HSE06+D3(BJ) run on O vacancy near the a-Al2O3/SnO(001) interface, 1.1 Å into the amorphous Al2O3 from interface 1 (remark: one site in one model; one charge is only metastable; this method missed its lab check) finished: transition level above valence band of SnO (+1/0) = -0.71 eV